According to WC, CsCu$_{2}$P (I4$_{1}$/amd) (at 2 GPa) has an average electron effective mass of 0.35 m0.
According to r²SCAN+SOC, Sc$_{2}$CoAl$_{4}$Ge$_{2}$ (I4/mmm) ((100) in-plane biaxial strain of -2.4%) has a D(E) averaged from about 0.2 eV below to about 0.2 eV above E$_{F}$ of 0.243 states/eV per atom.
According to DFT-HSE06, TlHgF3 (Pm-3m) (remark: doubtful: two programs disagree under PBEsol) has an atomic volume of 19 Å³ per atom.
According to DFT-PBEsol, CaAsO$_{3}$ (R$\bar{3}$) has a stiffness matrix element C33 of 238.1 GPa, a stiffness matrix element C44 of 29.82 GPa, a median of the energy distribution of optical transitions of 5.954 eV, a Hill-averaged Poisson ratio of 0.363, a polycrystalline longitudinal sound velocity of 6.812 km s⁻¹ and a v$_{t}$ (polycrystal) of 3.162 km s⁻¹.